Computed values

When the gas-phase protolysis AlH(CH3)2 + PH3 → AlH(CH3)(PH2) + CH4 is calculated with PW6B95-D3(BJ)//ωB97X-D3(BJ) (remark: the same calculation in ωB97M-V missed its lab check on activation energies), the 298 K activation enthalpy for the singlet channel measured from the separated-reactant asymptote is 78.0 kJ mol⁻¹.

We ran r2SCAN+rVV10 on perovskite (KTaO3)_8 containing 6 substitutional Nb at Ta positions (single quasirandom configuration, fully relaxed at zero pressure) (remark: not checked against measurements) and found that its ΔEf w.r.t. 0.25 KTaO3 + 0.75 KNbO3 (both perovskite) is 6.0 meV per formula unit.

We ran rev-vdW-DF2 on the step HCOOH* + Cl* → HCOO* + HCl* on Mo(321) with a preadsorbed Cl coverage of 7.2 nm⁻² (A = 1.11 nm²) (remark: not checked against measurements; the layer rearranges into a higher form than its reference, and a lower one may exist) and found that its energy of reaction with all species adsorbed separately is 1.23 eV.

We ran optB88-vdW//rev-vdW-DF2 on F-precovered Ru(0001) (11.8 F per nm²) with adsorbed HF (A = 1.02 nm²) (remark: the same calculation in rev-vdW-DF2 missed its lab check on clean surfaces; an adsorbed state may be short-lived) and found that its adsorption energy, with more negative values meaning stronger binding is -0.66 eV.

When a N3≡Ga• dangling bond near the Al2SiO5/GaN(0001) interface (0.9 Å into the GaN from interface 1, the Ga face, (0001), of GaN against Al2SiO5, total charge 0, reaction: Ga-H + H′2 → Ga-H′ + HH′) is calculated with r2SCAN+rVV10 (remark: one path at one site in one model; not checked against measurements), the ΔEIS relative to a lone neutral passivated DB and H2 gas is 0.86 eV, the transition state (TS) energy with the non-interacting neutral passivated defect and H2 gas molecule as the reference is 1.79 eV and the E_final − [E(isolated neutral passivated site) + E(H2, gas)] is 1.13 eV.

We ran LAK on r2SCAN geometries on an O atom (bonded to 3 In and 1 Zn at 1.99 to 2.27 Å) in amorphous In-Zn oxide (In:Zn = 1:2) (defect-free, quenched sample 6) (remark: such values missed their lab check; a learned potential made the glass) and found that its C_Q (e²qQ/h) of ¹⁷O is -1.77 MHz.

We ran hybrid DFT (HSE06) on the (Sn(Si)–Co(i)) defect complex in diamond cubic Si (charge +1, spin 1, about C2v symmetry, nucleus: Si with 4 Si at 2.36 to 2.39 Å and 1 Co at 2.70 Å, 2.7 Å from the atom with the most spin) (remark: the isotropic part lacks core polarization) and found that its isotropic hyperfine constant a(²⁹Si) is -5.71 MHz and its axial spin-dipolar term b of the ²⁹Si A-tensor (A∥ = a_iso + 2b) is 0.64 MHz.

We ran optB88-vdW//rev-vdW-DF2 on the reaction Hf(CH3)2(NH3)Cp2* → Hf(CH3)2Cp2* + NH3* on Hf/N-terminated HfN(100) (remark: this method puts whole depositions too far uphill; an adsorbate's ring lies on the surface, and has nearly left its metal; an adsorbed state has a lower form, perhaps behind a barrier) and found that its energy of reaction with all species adsorbed separately is 0.68 eV.

When an ordered monolayer of the alcohol C4H10O (R-OH → RO* + H*, R = butyl, H* on a surface anion) on clean MgO(100) (4.55 molecules/nm², 2 per cell) is calculated with rev-vdW-DF2 (remark: protons moved, so the layer isn't quite the equation's product), the number of gauche torsions along the tails, Ng is 0 per cell, the mean number of surface anchoring bonds is 1 per molecule and the average adsorbate–substrate bond length d(O–Mg) is 2.08 angstrom.

When the aq. reaction producing H2SO4 + Si(OH)3(OGeH3) from S(O)2(OH)(OOH) + Si(OH)3(GeH3) (1 M undissociated species in pure water, implicit solvent only) is calculated with r2SCAN-D4/SMD//B3LYP-D4 (remark: checked against only a few measurements), the ΔG of reaction (25 °C) is -474.9 kJ mol⁻¹.

When outward diffusion of F at the Si-terminated tetragonal MoSi2(112) surface (the most weakly bound atom of an adsorbed layer of 4.8 F atoms/nm² (4 per cell), with the others left on the surface, from its most stable site up to 2.15 Å deep to that on the surface) is calculated with rev-vdW-DF2 + harmonic transition-state theory (remark: not checked against measurements; a host atom moved far off its site; the highest saddle may be that of a move along the surface; the saddle leads to a state with a displaced host atom), the decimal logarithm of the rate constant k in reciprocal seconds at 200 °C is 0.9, the decimal logarithm of the rate constant k in reciprocal seconds at 300 °C is 3.1 and the decimal logarithm of the rate constant k in reciprocal seconds at 400 °C is 4.7.

When SiIN(C(CH3)(NCH3))(CH3)* on NiSi(010), Ni/Si termination, axis setting b < a < c is calculated with rev-vdW-DF2 (remark: this method missed its lab check), the ΔE_form against gas-phase CH4, NH3, SiH4, HI and H2 is 0.85 eV.

When H2 adsorbed on amorphous HfO2 with 6.7 F per nm² (coverage 0.84 per nm², intact) is calculated with r2SCAN+rVV10 (remark: one small patch, and a learned potential made the glass; the surface is metastable, as it has a lower form), the q_ads (Bader, net) is 0.03 e and the ΔE_vac on adsorption is -0.14 eV.

We ran DFT (r2SCAN) on the (Zn(Ga)–v(Ga)) defect complex in InGaZnO4 (space group P2/m, monoclinic) (cation-ordered structure, total magnetic moment 1 μB for q = -1 and 0 μB for q = -2) (remark: one charge is never the lowest (negative U); the spin is unsure; the pair isn't bound at some charges; from an extrapolated curve; such values missed their lab check) and found that its ΔE_rel at q = -1, initial geometry q = -2 is 0.96 eV.

We ran r2SCAN-D4//ωB97X-D3(BJ) on the gas-phase ion-pair formation e⁻ + Se(OH)(OtBu) → Se(OH)⁻ + OtBu⁺ (rearranged) + e⁻ (remark: not checked against measurements) and found that its Eth (thermochemical, 0 K) is 6.62 eV.

We ran r2SCAN+rVV10//rev-vdW-DF2 on AlH3(N(CH3)3) adsorbed on Al-terminated θ-CuAl2(001) precovered with 1.1 iPr-amd per nm² (1.83 nm² cell, iPr-amd: N,N'-diisopropylacetamidinate) (remark: the same calculation in rev-vdW-DF2 missed its lab check on clean surfaces; the clean surface's cell may differ in width) and found that its change in E_ads with respect to the pristine surface (positive = less strongly bound) is 0.36 eV.

We ran r2SCAN+rVV10 on the band of the antisymmetric deformation of CH3 bonded to Si (4 modes per cell) at the reacting site after the step O-H* + SiMe3(NEt2) → O-SiMe2(NEt2)* + CH4 on amorphous SiO2 with 4.1 OH per nm² (1.5 nm² cell) (remark: such values missed their lab check in r2SCAN+rVV10; one small patch, and a learned potential made the glass; the product may have lower forms) and found that its intensity-weighted mean harmonic frequency is 1440 cm-1 and its vibrational wavenumber in the harmonic approximation with hydrogen exchanged for deuterium is 1039 cm-1.

When Al-site-doped AlP (F-43m) with 7.6×10²⁰ Be atoms per cm³ (3.12% of that sublattice) (periodic neutral impurities, r2SCAN lattice of the undoped host, spin-orbit coupling neglected) is calculated with HSE06 on r2SCAN geometries (remark: not checked against measurements), the EV(doped) − EV(undoped) with the host cores aligned is 0.118 eV, the valence-band-edge spectral weight after doping is 98 %, the Be-projected weight of the valence-band edge is 1.0 %, the host-core-aligned shift of the conduction band minimum (CBM) with doping is 0.077 eV, the remaining spectral weight at the bottom of the conduction band is 100 % and the atom-projected weight of Be at the conduction band edge EC is 0.8 %.

We ran r2SCAN+rVV10 on a top Ni atom (originally bonded to 5 F) carrying 2 OCH3 (the surface has 2 F fewer) on NiF2(110) (cell area 1.20 nm²) and found that its Bader atomic charge of Ni is 1.40 e, its total Bader charge of the ligands is -1.15 e, its outward displacement of the Ni atom is 0.05 angstrom, its shortest bond distance from the Ni atom to the surface is 1.96 angstrom and its no. of Ni-surface bonds left is 3.

We ran HSE06 on r2SCAN geometries on an In atom (with a share of the trapped electrons; neighbours O at 2.07, 2.11, 2.21 and 2.64 Å; nearest metal In at 2.74 Å; 3.52 Å from the defect) at interstitial H (charge -1; as a hydroxyl; nearest metals Zn at 2.4 Å, Zn at 2.5 Å, Ga at 2.5 Å, In at 2.8 Å and Ga at 3.0 Å) in amorphous InGaZnO_x (In/Ga/Zn molar ratio 2/1/3) (remark: such values missed their lab check, which had only other elements; a learned potential made the glass; metals trap two of the electrons, and in HSE06 such forms are almost never as stable as charge +1; includes a lasting rearrangement of the glass) and found that its ¹¹⁵In NMR quadrupolar coupling parameter C_Q is -315 MHz and its asymmetry ηQ of the quadrupole coupling tensor is 0.84.

We ran RPBE on PBEsol geometries on N interstitial at a prismatic ⟨a⟩ edge dislocation in Zr (space group P6_3/mmc, hexagonal) (b = 1/3⟨11-20⟩, line direction [0001], slip plane (1-100), one defect per 10.2 Å of dislocation line) (remark: the same calculation in r2SCAN missed its lab check in other metals) and found that its defect–dislocation binding energy, positive for attraction is 0.11 eV.

When the gas-phase abstraction Mo(PhMe)2 + OH → Mo(cyclo[C(CH2)CHCHCHCHCH])(PhMe) + H2O is calculated with ωB97M-V//ωB97X-D3(BJ) (remark: this method missed its lab check on activation energies), the activation enthalpy at 298 K relative to the separated reactants on the doublet surface is -96.2 kJ mol⁻¹.

We ran r2SCAN+rVV10 on Na/F co-doped SrHfO3 perovskite (1 Na replacing Sr and 1 F replacing O per 8 f.u.) (configuration: lowest-energy found, stress: none, space group: Pm) (remark: not checked against measurements) and found that its effective coordination number of Na is 6.8, its largest Na displacement magnitude u_max from ideal positions is 0.14 angstrom, its average bond length dav of Hf is 2.074 angstrom, its shortest nearest-neighbour bond length at Hf sites is 2.006 angstrom, its effective coordination number of Hf is 5.9 and its largest Hf displacement magnitude u_max from ideal positions is 0.09 angstrom.

When an F atom (in F2HN, which has no bond to the surface; bonded to N; one of 2 alike) of reacted NF3 (split into F2HN (with H from the slab, with no bond to the surface) and F (on Ti)) on NH-terminated TiN(111) (1 ML of NH on the sites of the next N layer) (at a coverage of 1.08/nm²) is calculated with PBEsol ΔSCF on r2SCAN+rVV10 geometries (remark: its lab check passed, but had no case like this; an idealized termination; other products may be lower; a charge-transfer final state, so the main line may lie higher), the BE(F 1s) relative to the Fermi edge with single-line experimental calibration is 686.43 eV.